Calculated properties

Q: What does r2SCAN+rVV10 give for MgGeN2 in #115?
A: The G-modulus is 87 GPa and the modulus of elasticity in tension is 224 GPa.

Task: estimate the DFT (r2SCAN) result for PdIr3O8 in #65.
Answer: total magnetic moment per atom 0.00 Bohr magnetons per atom

Q: What does DFT (r2SCAN) give for Chevrel-phase LaMo6Se8?
A: The G-modulus is 35 GPa and the modulus of elasticity in tension is 91 GPa.

Task: estimate the DFT (r2SCAN) result for orthorhombic CdP2(100) surface.
Answer: surface energy σ 0.49 J m-2

Task: estimate the Boltzmann equation in r2SCAN result for GdRu2Sb in #225 (temperature: 300).
Answer: mean relative spectral width of the phonon modes at 300 K from Boltzmann transport theory at the r²SCAN level 0.66 % and ratio of coherence conductivity κc to total lattice thermal conductivity κL at 300 K (BTE with the r2SCAN functional) 1.72 %

Task: estimate the Meep, on r2SCAN result for Re3Ru2OsB9 in #189.
Answer: polarization extinction ratio (PER) of the wire grid at 248 nm 36.9 dB and wire-grid polarizer transmittance at 248 nm 44 %

Task: estimate the strained cells' levels (r2SCAN, without spin-orbit coupling) result for BaLaThCuAu2Bi4 in Cc (temperature: 300, bands: hse06, carriers: holes, doping: 19).
Answer: DP constant for holes 0.8 eV

Q: What does optB86b-vdW give for Bi4Po3 in R-3m?
A: The mean atomic volume is 36.1 A^3/atom.

Q: What does DFT (r2SCAN) give for a (001)-oriented surface of YScO2(O2) in #8 (remark: may be polar)?
A: The surface energy σ is 1.46 J m-2.

Task: estimate the Boltzmann equation in r2SCAN result for CuBe2AlS4 in #82 (temperature: 300, grain: 20).
Answer: Tr(κL)/3 at 300 K from DFT (r2SCAN) and the Boltzmann transport equation 15.60 W m⁻¹ K⁻¹, lowest principal lattice thermal conductivity at 300 K from the phonon Boltzmann equation with r2SCAN force constants 15.59 W m⁻¹ K⁻¹, lattice thermal conductivity anisotropy ratio κ_max/κ_min at 300 K (BTE, r2SCAN) 1.00, mean relative spectral width of the phonon modes at 300 K from Boltzmann transport theory at the r²SCAN level 0.94 %, ratio of coherence conductivity κc to total lattice thermal conductivity κL at 300 K (BTE with the r2SCAN functional) 0.72 % and mean phonon thermal conductivity κph at 300 K and 20 nm grain size calculated with the r2SCAN functional 2.9 W m⁻¹ K⁻¹

Task: estimate the r2SCAN+rVV10 result for the (221) surface of TlGeO3 in Pm-3m.
Answer: surface energy σ 0.71 J m-2

Task: estimate the PBE0 result for RbHfF5 in #2 (remark: without LO-TO splitting).
Answer: top zone-centre optical mode 588 cm-1

Task: estimate the Boltzmann equation in r2SCAN result for ordered ZnSe0.2S0.8 in #82 (temperature: 300).
Answer: Tr(κL)/3 at 300 K from DFT (r2SCAN) and the Boltzmann transport equation 23.31 W m⁻¹ K⁻¹, r2SCAN phonon thermal conductivity κph in the direction of poorest heat conduction at 300 K 22.2 W m⁻¹ K⁻¹, lattice thermal conductivity anisotropy ratio κ_max/κ_min at 300 K (BTE, r2SCAN) 1.07, mean relative spectral width of the phonon modes at 300 K from Boltzmann transport theory at the r²SCAN level 1.60 % and ratio of coherence conductivity κc to total lattice thermal conductivity κL at 300 K (BTE with the r2SCAN functional) 1.00 %

Q: What does DFT (r2SCAN) give for YBeSi in #194?
A: The total magnetic moment per atom is 0.00 Bohr magnetons per atom.

Task: estimate the DFT (r2SCAN) result for Pt2HgSb in #57.
Answer: resistivity ρ at 300 K 17.0 μΩ-cm

Q: What does Meep, on r2SCAN with the gap of HSE06 give for Ag3SnGe4P6 in I-42m?
A: The polarization extinction ratio (PER) of the wire grid at 365 nm is 57.3 dB and the wire-grid polarizer transmittance at 365 nm is 57 %.

Q: What does r2SCAN+rVV10 give for AlHfTe3(0001) surface in #148?
A: The IP is 5.13 eV.

Q: What does DFT (r2SCAN) give for ScZrNb4Cu3 in Fmmm?
A: The formation enthalpy is 0.04 eV/atom.

Task: estimate the DFT (r2SCAN) result for the (40-1) surface of La4Ir2Sn3Ge2 in C2/m.
Answer: surface energy σ 0.83 J m-2

Q: What does DFT (r2SCAN) give for TaNb5InSn in #25?
A: The mean atomic volume is 18.7 A^3/atom.

Q: What does DFT (r2SCAN) give for Fe6GeTe4Se4 in C222?
A: The calculated E_gap is 0.33 eV.

Task: estimate the r2SCAN+rVV10 result for Cu3PS4 in Pmn21.
Answer: total magnetic moment per atom 0.00 Bohr magnetons per atom

Task: estimate the rev-vdW-DF2 result for ZnAs2Cl2 in #164.
Answer: volumetric mass density 4.07 g/cm³ and decomposition energy ΔEd (compound minus competing phases) 37 meV atom⁻¹

Task: estimate the Meep, on r2SCAN result for Y2Re3In in R-3m (gap: HSE06, wavelength: 365, period: 100, width: 30, height: 150).
Answer: polarization extinction ratio (PER) of the wire grid at 365 nm 32.5 dB and wire-grid polarizer transmittance at 365 nm 65 %